Computed values

| Crystal | Space group | Method | Electron effective mass [m₀] |
|---|---|---|---|
| Rb2Tm2PuS6 | C2/m | r2SCAN+rVV10 | 40.00 |
| Ba3La2UAs6 | C2/m, No. 12 | r2SCAN+rVV10 | 21.00 |
| MnAuBr6 | C2/m, No. 12 | r2SCAN+U+rVV10 | 1.90 |
| CsNpO4 | P4/mmm | r²SCAN | 13.00 |
| N2H4·H2O | P3121, No. 152 | r2SCAN+rVV10 | 1.20 |
| Sr2HfO4 | P42/ncm, No. 138 | r²SCAN | 0.57 |
| NiSeO2 | P1 | r2SCAN+U | 6.20 |
| CsRbGeSe2S | C2/m, No. 12 | r2SCAN+rVV10 | 1.20 |